formula & case & functional & remark & result \\
\hline
amorphous HfO2 between TiN(001) electrodes & added Al atom (bonded to 1 O at 1.86 Å and 4 N at 1.99 to 2.15 Å; 0.3 Å outside the electrode's outer plane) at Al on Ti's site (0.3 Å outside the electrode's outer plane) in a stack & PBEsol ΔSCF on r2SCAN geometries & atoms' shifts narrowly missed their lab check; one small model of the interface; the stack has a lower, rebuilt form; the oxide's binding energies are probably too high & core-level Al 2p binding energy (from the Fermi level, calibrated to one measured line) 74.75 eV \\
amorphous Al2O3 on SnO(001) & mean line of the regular Al atoms inside the amorphous Al2O3 in a stack & PBEsol ΔSCF on HSE06+D3(BJ) geometries & one small model of the interface & core-level Al 2p binding energy (from the valence band maximum of SnO, calibrated to one measured line) 75.37 eV \\
a-Al$_{2}$O$_{3}$ with W(110) top and bottom electrodes & Al atom (bonded to 3 O at 1.81 to 2.02 Å and 1 W at 2.69 Å; 2.6 Å into the amorphous Al2O3 from the electrode's outer plane) in a stack & PBEsol ΔSCF on r2SCAN geometries & atoms' shifts narrowly missed their lab check; one small model of the interface; the stack has a lower, rebuilt form; the oxide's binding energies are probably too high & core-level Al 2p binding energy (from the Fermi level, calibrated to one measured line) 73.98 eV \\
non-crystalline Al$_{2}$O$_{3}$ confined between the (001) faces of two TiN electrodes & Al atom (bonded to 3 O at 1.75 to 1.82 Å and 1 N at 1.89 Å; 2.1 Å into the amorphous Al2O3 from the electrode's outer plane) in a stack & LAK ΔSCF on r2SCAN geometries & atoms' shifts narrowly missed their lab check; one small model of the interface; the stack has a lower, rebuilt form; the oxide's binding energies are probably too high & core-level Al 2p binding energy (from the Fermi level, calibrated to one measured line) 75.17 eV \\